At the PET-OMAD-S (machine-learned potential) level, Hf4Zr3Ti3CuRh (R3m, No. 160) (remark: doubtful: the cell and its end members may not have kept one structure) shows an energy of mixing ΔE_mix (reference states: Hf4Zr3Ti3Rh2 and Hf4Zr3Ti3Cu2, both in space group R-3m) of -2.211 meV atom⁻¹.